Calculated properties

According to r²SCAN, Au$_3$Ag$_5$ (P4/mmm) (using the Ag$_5$Cu$_3$ cell parameters) has a calculated band gap of 0.00 eV.
According to r²SCAN, AlPtW$_6$ (P4/mmm) has an E$_{form}$ of 0.05 eV per atom.
At the r²SCAN+D3(BJ) level, ordered PtSe$_{0.25}$S$_{1.25}$Te$_{0.5}$ (P1) shows a density of states within about 0.4 eV of the Fermi energy of 0.204 states/eV per atom.
According to r²SCAN, SnCdK$_2$ (Cmcm) has a V/N of 37.8 Å^3/atom.